{"formula": "Sc3BSb", "sg": "Pm-3m", "xc": "DFT-PBE", "atomic volume [Å^3/atom]": 19.9}